amorphous Si₃N₄ surface with 4.3 F atoms and 4.3 NH groups per nm², reaction N-H* + Hf(NEtMe)4 → N-Hf(NEtMe)3* + HNEtMe (Hf(NEtMe)4 = tetrakis(ethylmethylamido)hafnium), 1.16 nm² cell
functional: optB88-vdW//r2SCAN+rVV10
remark: r2SCAN+rVV10 missed its lab check on barriers; crowded by its periodic images; its edge-sharing tetrahedra may be unusually reactive; one patch of a glass that a learned potential made; the slab has a lower form
activation barrier from the adsorbed state: 0.64 eV
transition-state level, with the zero of energy at the separated reactants: -0.89 eV

bare TiN(100) slab, reaction C4H7O2* → C4H7O* + O* at a full inhibitor layer of butanoic acid (bound by nPrCOOH → C4H7O2* + ½ H2; 5.6 per nm²), 1.78 nm² cell
functional: RPBE//r2SCAN+rVV10
remark: r2SCAN+rVV10 missed its lab check on layers' densities and losses
reaction barrier: 2.54 eV